With r²SCAN, we obtain for Sm2CoGa8 (P4/mmm, tetragonal) a Co–Ga nearest-neighbor distance of 2.47 Å, a dNN(Ga–Ga) of 2.53 Å and a Sm–Ga nearest-neighbor distance of 3.00 Å.

With r²SCAN+rVV10, we obtain for C12H13N3O2S (P-1, triclinic) a H–N nearest-neighbor distance of 1.02 Å, a C–H nearest-neighbor distance of 1.08 Å, a C–N nearest-neighbor distance of 1.33 Å, a dNN(C–C) of 1.37 Å and an O–S nearest-neighbor distance of 1.44 Å.

With r²SCAN, we obtain for La4AuC (C2/c, monoclinic) a La–C nearest-neighbor distance of 2.53 Å and a La–Au nearest-neighbor distance of 3.05 Å.

Calculations on CaAu2Br8 (I422) with r²SCAN+rVV10 yield an Au–Br nearest-neighbor distance of 2.46 Å and a Ca–Br nearest-neighbor distance of 3.05 Å.

Calculations on Sr2InHfO6 (P21/c, monoclinic) with r²SCAN yield a Hf–O nearest-neighbor distance of 2.07 Å, an In–O nearest-neighbor distance of 2.14 Å and a Sr–O nearest-neighbor distance of 2.52 Å.

With r²SCAN, we obtain for LaPd2Pt (P4/mmm, tetragonal) a La–Pd nearest-neighbor distance of 2.97 Å and a Pd–Pt nearest-neighbor distance of 2.97 Å.

Calculations on CaZn2Ga3 (Immm, orthorhombic) with r²SCAN yield a dNN(Ga–Ga) of 2.43 Å, a dNN(Zn–Zn) of 2.45 Å, a Zn–Ga nearest-neighbor distance of 2.54 Å and a Ca–Ga nearest-neighbor distance of 3.08 Å.

With r²SCAN, we obtain for Hg2RhF8 (P-1) a Rh–F nearest-neighbor distance of 1.88 Å and a Hg–F nearest-neighbor distance of 2.23 Å.